Simulation summary

CH₃C(CH₂)OH on Co/Si-terminated CoSi₂(110) was studied in rev-vdW-DF2, where its zero-point energy change on adsorption (ΔZPE) equals 0.02 eV, its net QTAIM charge on the adsorbate equals -1.18 e, its change in work function due to adsorption of one adsorbate per 1.21 nm² equals -0.46 eV and its upper end of the adsorbate's harmonic vibrational spectrum equals 3402 cm^-1.

CH₃CHCH₂ on N/Ti-terminated TiN(100) was studied in rev-vdW-DF2, where its zero-point energy change on adsorption (ΔZPE) equals 0.03 eV, its net QTAIM charge on the adsorbate equals -0.06 e, its change in work function due to adsorption of one adsorbate per 1.07 nm² equals -0.27 eV and its upper end of the adsorbate's harmonic vibrational spectrum equals 3129 cm^-1.

Within rev-vdW-DF2, SiF(CH₃)₃/Ru(0001) is found to have a zero-point energy change on adsorption (ΔZPE) of 0 eV, a net QTAIM charge on the adsorbate of -0.05 e, a change in work function due to adsorption of one adsorbate per 1.02 nm² of -0.97 eV and an upper end of the adsorbate's harmonic vibrational spectrum of 3023 cm^-1.

Within rev-vdW-DF2, a SiH₃I surface species on NiSi(010) with Ni and Si in the outermost layer (axis lengths b < a < c) (remark: some starts fell apart, so it may be short-lived) is found to have a zero-point energy change on adsorption (ΔZPE) of -0.02 eV, a net QTAIM charge on the adsorbate of -0.06 e, a change in work function due to adsorption of one adsorbate per 1.16 nm² of -0.28 eV and an upper end of the adsorbate's harmonic vibrational spectrum of 2159 cm^-1.

Within rev-vdW-DF2, WOCl₂ adsorbed on Si-terminated t-WSi₂(112) (remark: some starts fell apart, so it may be short-lived) is found to have a zero-point energy change on adsorption (ΔZPE) of 0.03 eV, a net QTAIM charge on the adsorbate of -1.62 e, a change in work function due to adsorption of one adsorbate per 1.24 nm² of 0.36 eV and an upper end of the adsorbate's harmonic vibrational spectrum of 647 cm^-1.

EtCpH adsorbed on the Rh(211) surface (EtCpH: 1-ethylcyclopentadiene) was studied in rev-vdW-DF2, where its zero-point energy change on adsorption (ΔZPE) equals 0 eV, its net QTAIM charge on the adsorbate equals -0.06 e, its change in work function due to adsorption of one adsorbate per 1.07 nm² equals -0.84 eV and its upper end of the adsorbate's harmonic vibrational spectrum equals 3094 cm^-1.

Within rev-vdW-DF2, CH₃CH₂CH₂CH₃/Co(0001) is found to have a zero-point energy change on adsorption (ΔZPE) of -0.02 eV, a net QTAIM charge on the adsorbate of -0.05 e, a change in work function due to adsorption of one adsorbate per 0.85 nm² of -0.50 eV and an upper end of the adsorbate's harmonic vibrational spectrum of 3000 cm^-1.

Within rev-vdW-DF2, EtCpH adsorbed on Al-terminated RuAl(100) (EtCpH: 1-ethylcyclopentadiene) is found to have a zero-point energy change on adsorption (ΔZPE) of -0.03 eV, a net QTAIM charge on the adsorbate of -1.58 e, a change in work function due to adsorption of one adsorbate per 1.07 nm² of 0.10 eV and an upper end of the adsorbate's harmonic vibrational spectrum of 3081 cm^-1.

SiCl2 adsorbed on Si-terminated Mo5Si3(110) was studied in rev-vdW-DF2, where its zero-point energy change on adsorption (ΔZPE) equals 0.04 eV, its net QTAIM charge on the adsorbate equals -0.27 e, its change in work function due to adsorption of one adsorbate per 1.01 nm² equals 0.51 eV and its upper end of the adsorbate's harmonic vibrational spectrum equals 501 cm^-1.

Within rev-vdW-DF2, an Al(CH₃)₂Cl adsorbate on γ-phase TiAl(110) with Al termination is found to have a zero-point energy change on adsorption (ΔZPE) of 0.01 eV, a net QTAIM charge on the adsorbate of -1.08 e, a change in work function due to adsorption of one adsorbate per 1.37 nm² of 0.14 eV and an upper end of the adsorbate's harmonic vibrational spectrum of 3010 cm^-1.

Al(CH3CH(CH2)CH3)2(N(CH3)2) adsorbed on Al-terminated Al3Ti(110) was studied in rev-vdW-DF2, where its zero-point energy change on adsorption (ΔZPE) equals 0.01 eV, its net QTAIM charge on the adsorbate equals -0.57 e, its change in work function due to adsorption of one adsorbate per 1.87 nm² equals -0.27 eV and its upper end of the adsorbate's harmonic vibrational spectrum equals 3001 cm^-1.

Within rev-vdW-DF2, CH₄/Ir(111) is found to have a zero-point energy change on adsorption (ΔZPE) of 0.02 eV, a net QTAIM charge on the adsorbate of -0.01 e, a change in work function due to adsorption of one adsorbate per 1.03 nm² of -0.09 eV and an upper end of the adsorbate's harmonic vibrational spectrum of 3053 cm^-1.

SiH(CH₃)₃/Ni(111) was studied in rev-vdW-DF2, where its zero-point energy change on adsorption (ΔZPE) equals -0.03 eV, its net QTAIM charge on the adsorbate equals -0.03 e, its change in work function due to adsorption of one adsorbate per 0.85 nm² equals -0.15 eV and its upper end of the adsorbate's harmonic vibrational spectrum equals 3015 cm^-1.

SiCl₂I₂(ads) on IrSi(011) (b < a < c setting) with outermost Si layer was studied in rev-vdW-DF2, where its zero-point energy change on adsorption (ΔZPE) equals 0 eV, its net QTAIM charge on the adsorbate equals 0.05 e, its change in work function due to adsorption of one adsorbate per 1.57 nm² equals -0.32 eV and its upper end of the adsorbate's harmonic vibrational spectrum equals 547 cm^-1.

CH₃C(CH₂)NH₂ on Al/Ni-terminated NiAl(110) was studied in rev-vdW-DF2, where its zero-point energy change on adsorption (ΔZPE) equals 0.05 eV, its net QTAIM charge on the adsorbate equals -0.07 e, its change in work function due to adsorption of one adsorbate per 0.94 nm² equals -1.04 eV and its upper end of the adsorbate's harmonic vibrational spectrum equals 3405 cm^-1.

HI on the Si-terminated (10-12) surface of TaSi₂ was studied in rev-vdW-DF2, where its zero-point energy change on adsorption (ΔZPE) equals 0 eV, its net QTAIM charge on the adsorbate equals -0.14 e, its change in work function due to adsorption of one adsorbate per 1.53 nm² equals 0.20 eV and its upper end of the adsorbate's harmonic vibrational spectrum equals 1345 cm^-1.